Within rev-vdW-DF2//r²SCAN+rVV10, the reaction H(g) → H(surface) on bare buckled-dimer Ge(100), p(2×2) cell, following hydrogen adsorption to 3.1 × 10¹⁴ cm⁻² (simulation cell with a 1.28 nm² cross-section parallel to the surface) (remark: r2SCAN+rVV10 missed its lab check on metals) is found to have a mean ΔE_rxn from zero up to this coverage of -2.84 eV.

The reaction F(g) → F(surface) on initially unpassivated aluminum (111) surface with fluorine adsorbed to an areal density of 14.5 atoms/nm² (simulation cell with a 0.83 nm² cross-section parallel to the surface) was studied in r²SCAN+rVV10 (remark: this method missed its lab check; a rebuilt layer, which a real surface needn't reach), where its mean ΔE_rxn from zero up to this coverage equals -5.60 eV.

The reaction OH(surface) + HCl(g) → Cl(surface) + H2O(g) on hydroxylated monoclinic HfO2(-111), with 2.3 terminal OH and 2.3 bridging OH per nm², after replacing 1.5 OH per nm² by Cl (1.31 nm² cell) was studied in r²SCAN+rVV10 (remark: not checked against measurements), where its mean ΔE_rxn from zero up to this coverage equals -0.55 eV and its average ΔE of reaction over the coverage range from 0.8 per nm² to the present coverage equals -0.54 eV.

Within rev-vdW-DF2//r²SCAN+rVV10, the reaction Br(g) → Br(surface) on initially bare Si0.5Ge0.5(100), with buckled dimers (p(2×2)), after adsorbing 13.1 Br per nm² (1.23 nm² cell) (remark: r2SCAN+rVV10 missed its lab check on metals; a rebuilt layer, which a real surface needn't reach; one random arrangement of the alloy) is found to have a mean ΔE_rxn from zero up to this coverage of -2.69 eV.

Within rev-vdW-DF2//r²SCAN+rVV10, the reaction HF(g) → HF(surface, split or whole) on β-Si3N4(0001) with 6.0 × 10¹⁴ F/cm² and 6.0 × 10¹⁴ NH/cm², after taking up 0.7 × 10¹⁴ HF/cm² (simulation cell with a 1.50 nm² cross-section parallel to the surface) (remark: not checked against measurements) is found to have a mean ΔE_rxn from zero up to this coverage of -0.31 eV.

Within RPBE//r²SCAN+rVV10, the reaction 1/2 Cl2(g) → Cl(surface) on rearranged form of bare C54-TiSi2(001), after adsorbing 3.8 Cl per nm² (simulation cell with a 1.57 nm² cross-section parallel to the surface) (remark: not checked against measurements; a rebuilt layer, which a real surface needn't reach) is found to have a mean ΔE_rxn from zero up to this coverage of -2.32 eV and an average ΔE of reaction over the coverage range from 0.6 per nm² to the present coverage of -2.38 eV.

Within r²SCAN+rVV10, the reaction 1/2 H2(g) → H(surface) on initially unpassivated nickel (100) surface with hydrogen adsorbed to an areal density of 12.5 atoms/nm² (simulation cell with a 0.96 nm² cross-section parallel to the surface) (remark: this method missed its lab check) is found to have a mean ΔE_rxn from zero up to this coverage of -0.61 eV and an average ΔE of reaction over the coverage range from 8.3 per nm² to the present coverage of -0.61 eV.

Within r²SCAN+rVV10, the reaction HCl(g) → HCl(surface, split or whole) on initially bare a-InGaZnO4 with 12.0 HCl adsorbed per nm² (simulation cell with a 1.16 nm² cross-section parallel to the surface) (remark: not checked against measurements; a rebuilt layer, which a real surface needn't reach; one patch of a glass that a learned potential made) is found to have a mean ΔE_rxn from zero up to this coverage of -1.51 eV and an average ΔE of reaction over the coverage range from 7.7 per nm² to the present coverage of -1.07 eV.

The reaction HCl(g) → HCl(surface, split or whole) on Si(111) with a full top-site H termination (one H per top Si atom) after adsorbing 2.6 HCl per nm² (simulation cell with a 1.15 nm² cross-section parallel to the surface) was studied in (RPA+rSE)@PBEsol//r²SCAN+rVV10 (remark: r2SCAN+rVV10 missed its lab check on metals; a rebuilt layer, which a real surface needn't reach), where its mean ΔE_rxn from zero up to this coverage equals -0.62 eV.

Within RPBE//r²SCAN+rVV10, the reaction O(surface) + 2 HCl(g) → 2 Cl(surface) + H2O(g) on Cl-substituted α-Al2O3(0001) (initially bare, 5.1 O replaced per nm², 2 Cl per replaced O) (simulation cell with a 1.37 nm² cross-section parallel to the surface) (remark: not checked against measurements; a rebuilt layer, which a real surface needn't reach) is found to have a mean ΔE_rxn from zero up to this coverage of -0.70 eV and an average ΔE of reaction over the coverage range from 2.9 per nm² to the present coverage of 0.25 eV.

The reaction N(surface) + 3/2 F2(g) → 3 F(surface) + 1/2 N2(g) on AlN(10-10), with one F on each top Al and one H on each top N, after replacing 6.5 N per nm² by 3 F each (simulation cell with a 0.93 nm² cross-section parallel to the surface) was studied in r²SCAN+rVV10 (remark: not checked against measurements; a rebuilt layer, which a real surface needn't reach), where its mean ΔE_rxn from zero up to this coverage equals -10.92 eV.

Within RPBE//r²SCAN+rVV10, the reaction 1/2 F2(g) → F(surface) on InP(110) slab, initially bare, with F surface coverage of 2.7 atoms per square nanometre (simulation cell with a 1.47 nm² cross-section parallel to the surface) (remark: r2SCAN+rVV10 missed its lab check on metals; a rebuilt layer, which a real surface needn't reach) is found to have a mean ΔE_rxn from zero up to this coverage of -3.13 eV and an average ΔE of reaction over the coverage range from 1.4 per nm² to the present coverage of -3.46 eV.

Within RPBE//r²SCAN+rVV10, the reaction O(surface) + Br2(g) → 2 Br(surface) + 1/2 O2(g) on initially clean monoclinic ZrO2(-111) with 3.0 O per nm² each replaced by 2 Br (simulation cell with a 1.33 nm² cross-section parallel to the surface) (remark: not checked against measurements) is found to have a mean ΔE_rxn from zero up to this coverage of 0.65 eV.

Within rev-vdW-DF2//r²SCAN+rVV10, the reaction H(g) → H(surface) on initially bare TiN(100), after adsorbing 8.4 H per nm² (0.71 nm² cell) (remark: not checked against measurements; a rebuilt layer, which a real surface needn't reach) is found to have a mean ΔE_rxn from zero up to this coverage of -2.37 eV.

Within HSE06//r²SCAN+rVV10, the reaction HF(g) → HF(surface, split or whole) on reconstructed, initially bare β-Ga2O3(010) surface with 10.2 HF/nm² adsorbed (simulation cell with a 1.37 nm² cross-section parallel to the surface) (remark: not checked against measurements; a rebuilt layer, which a real surface needn't reach) is found to have a mean ΔE_rxn from zero up to this coverage of -1.45 eV and an average ΔE of reaction over the coverage range from 7.3 per nm² to the present coverage of -1.18 eV.

Within RPBE//r²SCAN+rVV10, the reaction OH(surface) + HBr(g) → Br(surface) + H2O(g) on GaN(0001), with OH on three in four of the top Ga atoms and H2O on the rest, after replacing 5.7 OH per nm² by Br (1.05 nm² cell) (remark: not checked against measurements; a rebuilt layer, which a real surface needn't reach; the polar slab has an unscreened field; the starting surface has a lower form) is found to have a mean ΔE_rxn from zero up to this coverage of -0.40 eV and an average ΔE of reaction over the coverage range from 2.9 per nm² to the present coverage of -0.16 eV.

Within RPBE//r²SCAN+rVV10, the reaction H2S(g) → S(surface) + H2(g) on initially unpassivated copper (110) surface with sulfur adsorbed to an areal density of 2.8 atoms/nm² (simulation cell with a 0.72 nm² cross-section parallel to the surface) (remark: r2SCAN+rVV10 missed its lab check) is found to have a mean ΔE_rxn from zero up to this coverage of -1.20 eV.

The reaction O(surface) + Cl2(g) → 2 Cl(surface) + 1/2 O2(g) on surface obtained from bare rutile TiO2(110) by removing 1.7 O per nm² and incorporating 2 Cl for every O lost (simulation cell with a 1.15 nm² cross-section parallel to the surface) was studied in rev-vdW-DF2//r²SCAN+rVV10 (remark: not checked against measurements; a rebuilt layer, which a real surface needn't reach; sensitive to the slab's thickness), where its mean ΔE_rxn from zero up to this coverage equals -0.40 eV.

The reaction H2S(g) → S(surface) + H2(g) on initially unpassivated molybdenum (110) surface with sulfur adsorbed to an areal density of 1.2 atoms/nm² (simulation cell with a 0.84 nm² cross-section parallel to the surface) was studied in RPBE//r²SCAN+rVV10 (remark: r2SCAN+rVV10 missed its lab check), where its mean ΔE_rxn from zero up to this coverage equals -2.52 eV.

The reaction HCl(g) → Cl(surface) + 1/2 H2(g) on Cl-adsorbed NiSi(010) (10.6 atoms/nm² on the bare surface, Pnma setting with b shortest) (simulation cell with a 1.13 nm² cross-section parallel to the surface) was studied in RPBE//r²SCAN+rVV10 (remark: not checked against measurements; a rebuilt layer, which a real surface needn't reach; the starting surface has a lower form), where its mean ΔE_rxn from zero up to this coverage equals -0.50 eV.

The reaction O(surface) + Cl2(g) → 2 Cl(surface) + 1/2 O2(g) on initially bare wurtzite ZnO(10-10) after O → 2 Cl substitution of 1.5 O per nm² (simulation cell with a 1.34 nm² cross-section parallel to the surface) was studied in RPBE//r²SCAN+rVV10 (remark: not checked against measurements), where its mean ΔE_rxn from zero up to this coverage equals -1.27 eV.

The reaction NH2(surface) + HCl(g) → Cl(surface) + NH3(g) on rearranged form of α-cristobalite SiO2(101) with NH2, after replacing 1.2 NH2 per nm² by Cl (simulation cell with a 1.63 nm² cross-section parallel to the surface) was studied in rev-vdW-DF2//r²SCAN+rVV10 (remark: not checked against measurements; the surface is metastable, as it has a lower form), where its mean ΔE_rxn from zero up to this coverage equals -0.28 eV and its average ΔE of reaction over the coverage range from 0.6 per nm² to the present coverage equals -0.34 eV.

The reaction 1/2 H2(g) → H(surface) on initially bare CoSi2(111), ending in a Si-Co-Si trilayer, after adsorbing 8.2 H per nm² (simulation cell with a 1.10 nm² cross-section parallel to the surface) was studied in RPBE//r²SCAN+rVV10 (remark: not checked against measurements), where its mean ΔE_rxn from zero up to this coverage equals -0.28 eV and its average ΔE of reaction over the coverage range from 3.6 per nm² to the present coverage equals -0.19 eV.

The reaction 1/2 Cl2(g) → Cl(surface) on initially bare Pd(110), after adsorbing 4.7 Cl per nm² (0.86 nm² cell) was studied in RPBE//r²SCAN+rVV10 (remark: r2SCAN+rVV10 missed its lab check; its electronic state is in doubt; r2SCAN+rVV10's magnetism here may be an artefact), where its mean ΔE_rxn from zero up to this coverage equals -1.45 eV and its average ΔE of reaction over the coverage range from 2.3 per nm² to the present coverage equals -1.39 eV.

The reaction 1/2 Cl2(g) → Cl(surface) on GaAs(110) slab, initially bare, with Cl surface coverage of 8.9 atoms per square nanometre (simulation cell with a 1.35 nm² cross-section parallel to the surface) was studied in RPBE//r²SCAN+rVV10 (remark: r2SCAN+rVV10 missed its lab check on metals; a rebuilt layer, which a real surface needn't reach), where its mean ΔE_rxn from zero up to this coverage equals -1.43 eV and its average ΔE of reaction over the coverage range from 5.9 per nm² to the present coverage equals -1.20 eV.

Within RPBE//r²SCAN+rVV10, the reaction OH(surface) + 1/2 F2(g) → F(surface) + 1/2 O2(g) + 1/2 H2(g) on rearranged form of hydroxylated hexagonal La2O3(0001), with OH, after replacing 2.5 OH per nm² by F (1.20 nm² cell) (remark: not checked against measurements) is found to have a mean ΔE_rxn from zero up to this coverage of -1.28 eV.

The reaction HCl(g) → Cl(surface) + 1/2 H2(g) on initially bare Ru(0001), after adsorbing 11.9 Cl per nm² (0.76 nm² cell) was studied in RPBE//r²SCAN+rVV10 (remark: r2SCAN+rVV10 missed its lab check), where its mean ΔE_rxn from zero up to this coverage equals -0.28 eV.

The reaction OH(surface) + HF(g) → F(surface) + H2O(g) on hydroxylated bixbyite In2O3(111), with 3.4 bridging OH per nm², after replacing 2.3 OH per nm² by F (1.78 nm² cell) was studied in RPBE//r²SCAN+rVV10 (remark: not checked against measurements), where its mean ΔE_rxn from zero up to this coverage equals -0.44 eV and its average ΔE of reaction over the coverage range from 1.1 per nm² to the present coverage equals -0.40 eV.

The reaction F(g) → F(surface) on RuAl(110) slab, initially bare, with F surface coverage of 8.0 atoms per square nanometre (simulation cell with a 1.00 nm² cross-section parallel to the surface) was studied in RPBE//r²SCAN+rVV10 (remark: r2SCAN+rVV10 missed its lab check; a rebuilt layer, which a real surface needn't reach; r2SCAN+rVV10's magnetism here may be an artefact), where its mean ΔE_rxn from zero up to this coverage equals -4.68 eV.

Within RPBE//r²SCAN+rVV10, the reaction 1/2 F2(g) → F(surface) on monolayer MoS2 with 1.4 F per nm² adsorbed (simulation cell with a 1.40 nm² cross-section parallel to the surface) (remark: not checked against measurements) is found to have a mean ΔE_rxn from zero up to this coverage of -0.54 eV.

Within HSE06//r²SCAN+rVV10, the reaction HF(g) → F(surface) + 1/2 H2(g) on F/diamond(100), coverage 4.0 F nm⁻², adsorbed on the clean 2×1 reconstruction with symmetric dimers (simulation cell with a 1.01 nm² cross-section parallel to the surface) (remark: r2SCAN+rVV10 missed its lab check on metals; r2SCAN+rVV10's magnetism here may be an artefact) is found to have a mean ΔE_rxn from zero up to this coverage of -1.02 eV.

The reaction O(g) → O(surface) on 4H-SiC(0001), with one H on each top Si atom, after adsorbing 2.0 O per nm² (simulation cell with a 0.98 nm² cross-section parallel to the surface) was studied in rev-vdW-DF2//r²SCAN+rVV10 (remark: r2SCAN+rVV10 missed its lab check on metals; a rebuilt layer, which a real surface needn't reach; on the hexagonally stacked one of this polytype's two terraces), where its mean ΔE_rxn from zero up to this coverage equals -6.48 eV.